triclinic Sr₄Sn₄O₁₁ (strontium tin oxide) (P1), mobile electrons by r2SCAN + spin-orbit coupling → Seebeck coefficient at 300 K (doping 1e+18 per cm³) -540 μV/K, Seebeck coefficient at 300 K (doping 1e+19 per cm³) -346 μV/K, Seebeck coefficient at 300 K (doping 1e+20 per cm³) -173 μV/K, Seebeck coefficient at 300 K (doping 1e+21 per cm³) -72 μV/K
wurtzite BeS by DFT-r2SCAN (remark: without LO-TO splitting) → highest zone-center phonon frequency 609 cm-1